When aqueous [Pb(SO4)(OH)(H2O)]⁻ (distorted trigonal pyramidal, singlet, ligand bound by 1 sulfuryl O; ligand, in any protonation state: sulfate) is calculated with B3LYP-D4/C-PCM with no outer waters, the bond length from Pb to the ligand's sulfuryl O is 2.388 Å, the bond length from Pb to hydroxide is 2.214 Å and the bond length from Pb to water is 2.531 Å.